DFT results

Ti2InN (P63/mmc), +0.8% biaxial strain in the (10-10) plane by r2SCAN meta-GGA -> strain along the (10-10) plane normal -0.496 %
Al2 Ga5 P4 Sb3 (R3m), (10-10)-plane biaxial strain: -2.4% by r2SCAN meta-GGA -> strain along the (10-10) plane normal 1.587 %
Mg2Sn5S5Se2 (R3m), -1.6% biaxial strain in the (10-10) plane by r2SCAN meta-GGA -> strain along the (10-10) plane normal 1.510 %
gamma-indium monoselenide, (10-10)-plane biaxial strain: -1.2% by HSE06+D3 -> strain along the (10-10) plane normal 0.561 %
delafossite YCuO<sub>2</sub> (R-3m), (10-10)-plane biaxial strain: -2.4% by HSE06 hybrid DFT -> strain along the (10-10) plane normal 1.951 %
C1 N3 Nb3 Ti1 (R3m), (10-10)-plane biaxial strain: -4.5% by r2SCAN meta-GGA -> strain along the (10-10) plane normal 3.840 %
strontium orthovanadate (Sr<sub>3</sub>V<sub>2</sub>O<sub>8</sub>) (R-3m), (10-10)-plane biaxial strain: +1% by HSE06 hybrid DFT -> strain along the (10-10) plane normal -0.953 %
S2 Sc3 (R-3m), (10-10)-plane biaxial strain: -4.5% by r2SCAN meta-GGA -> strain along the (10-10) plane normal 3.551 %
S1 Sc2 Te1 (R3m), (10-10)-plane biaxial strain: +1% by r2SCAN meta-GGA -> strain along the (10-10) plane normal -0.657 %
Ru3Ir2Ni2 (R-3m), -1% biaxial strain in the (10-10) plane by r2SCAN meta-GGA -> strain along the (10-10) plane normal 0.672 %
C2 N2 Ta1 Ti3 (R-3m), (10-10)-plane biaxial strain: +1.5% by GGA-PBEsol -> strain along the (10-10) plane normal -0.846 %
Ba1 N2 Zr1 (R-3m), (10-10)-plane biaxial strain: +1.6% by r2SCAN meta-GGA -> strain along the (10-10) plane normal -0.832 %
Cd3 Mg2 Se3 Te2 (R3m), (10-10)-plane biaxial strain: -3% by r2SCAN meta-GGA -> strain along the (10-10) plane normal 3.175 %
Cl1 Li4 N1 (R-3m), (10-10)-plane biaxial strain: +3% by GGA-PBEsol -> strain along the (10-10) plane normal -1.102 %
Ti3MoC3N (R3m), -2.25% biaxial strain in the (10-10) plane by r2SCAN meta-GGA -> strain along the (10-10) plane normal 1.328 %
Co6 W7 (R-3m), (10-10)-plane biaxial strain: -1.2% by r2SCAN meta-GGA -> strain along the (10-10) plane normal 1.162 %
As4 In7 P1 Sb2 (R3m), (10-10)-plane biaxial strain: +4.5% by r2SCAN meta-GGA -> strain along the (10-10) plane normal -3.075 %
HfTaC2 (R-3m), -3% biaxial strain in the (10-10) plane by r2SCAN meta-GGA -> strain along the (10-10) plane normal 1.726 %
Ag3 K1 Rb2 Sb2 (R-3m), (10-10)-plane biaxial strain: -1% by r2SCAN meta-GGA -> strain along the (10-10) plane normal 1.190 %
HgZn4S2Se3 (R3m), -1.6% biaxial strain in the (10-10) plane by HSE06 hybrid DFT -> strain along the (10-10) plane normal 1.437 %